Simulation summary

beta-Ga$_2$O$_3$, substitutional Li impurity at the Ga site (Li$_\text{Ga}$), on the Ga site with 4 O neighbours at a mean 1.84 Å, net spin 3 μB at charge +1 and 2 μB at charge 0, in a metastable form at charge 0 / HSE06 (remark: the spin is unsure; such values missed their lab check) / emission bandwidth at 0 K for electron capture by a center of charge +1 0.43 eV
gaseous SnMe2(acac), name: (acetylacetonato)dimethyltin / ωB97M-V//ωB97X-D3(BJ) (remark: not checked against measurements) / adiabatic IP 4.90 eV